Simulation summary

PBE+D3(BJ) predicts that a neutral Vac_W center in 2H-tungsten diselenide [P6_3/mmc, no. 194] (+0.8% biaxial strain in the (0001) plane, 24-atom supercell) (remark: doubtful: the moment doesn't fit the electron count, so bands are partly filled on this k-mesh) has a net spin magnetic moment per cell of 0.684 μB and a largest single-site spin moment (m_max) of 0.110 μB.